DFT results

Q: What does DFT-HSE06 give for a neutral oxygen-site vacancy (V<sub>O</sub>) (site 2 of 2) in LiFeTi<sub>2</sub>O<sub>6</sub> [R3] (40-atom host supercell) (remark: not the ground state)?
A: The calculated E<sub>LUMO</sub> − E<sub>HOMO</sub> is 0.726 eV, the net μ<sub>spin</sub> per cell is 18 Bohr magnetons and the max. atomic spin moment m<sub>s</sub> is 4.151 Bohr magnetons.

Q: What does DFT-HSE06 give for P substituting for Se in ZnSe [P42/mnm] (1 in 16)?
A: The calculated E<sub>LUMO</sub> − E<sub>HOMO</sub> is 0.000 eV.